Simulation summary

YTi3N5 (Pbcm) by r2SCAN → net magnetic moment μ 0.0 μB per atom